DFT results

[r2SCAN+rVV10 with HSE06 band edges] MoSi2 (110) contact to single-layer Bi2Se3 (remark: the sheet didn't stay whole; this method failed a lab check: a barrier's change between two contacts, against spectra): Schottky barrier height for holes = 1.695 eV
[r2SCAN with HSE06 band edges] ScNi5 on 4H-SiC(000-1) (remark: this method failed its lab check): Schottky barrier height for electrons = 1.08 eV, Schottky barrier height for holes = 2.06 eV
[r2SCAN with HSE06 band edges] NbCrN on β-Ga2O3(001) (remark: this method failed its lab check): Schottky barrier height for electrons = 0.28 eV, Schottky barrier height for holes = 3.91 eV
[r2SCAN+rVV10] cubic SrTl (100) on top of orthorhombic In4Te3 (100): minimum distance across the interface d_min = 3.19 angstrom, interface dipole Δ = -1.88 eV
[r²SCAN] amorphous HfSiO4 with a crystalline Ti3AlN4 metal gate, with 7 interfacial O atoms per nm² (remark: a learned potential made the glass; this method failed its lab check): effective work function of the metal on the dielectric = 5.642 eV
[r2SCAN+rVV10 with HSE06 band edges] orthorhombic NiGe (001) on a tetragonal SnO (001) substrate (remark: this method failed a lab check: a barrier's change between two metals on one substrate): Schottky barrier height for electrons = -0.26 eV, Schottky barrier height for holes = 0.50 eV
[r2SCAN+rVV10] hexagonal Ti2AlC (0001) on top of cubic MgO (100) (remark: this method failed a lab check: work of separation): work of separation per unit area = 0.80 J/m^2
[HSE06 + spin-orbit coupling] In0.5Ga0.5As0.875Sb0.125/In0.375Ga0.625As0.8125Sb0.1875 on InP(001): conduction band offset (In0.375Ga0.625As0.8125Sb0.1875 relative to In0.5Ga0.5As0.875Sb0.125) = 0.070 eV, valence band offset (In0.5Ga0.5As0.875Sb0.125 relative to In0.375Ga0.625As0.8125Sb0.1875) = -0.024 eV, calculated bandgap of In0.5Ga0.5As0.875Sb0.125 = 0.458 eV, calculated bandgap of In0.375Ga0.625As0.8125Sb0.1875 = 0.505 eV